Calculated properties

Formula & Space group & Method & Result \\
\hline
SnTaGe2 & P3m1 & r²SCAN & density 7.798 g/cm³; mean distance to the nearest neighbour 2.618 Å; lattice constant a 4.323 Å; lattice constant c 17.57 Å; mean distance from the Ta site to its 4 nearest neighbours 2.618 Å \\
KRb3SeSO6 & P3m1 & HSE06+BSE & binding energy of the lowest direct exciton 1.898 eV; energy of the lowest bright exciton 4.074 eV; refractive index at 589 nm with excitons 1.730 \\